Simulation summary

Ag16Cu8RhO4(PO4)7 in P1 by r²SCAN => enthalpy of formation -1.13 eV per atom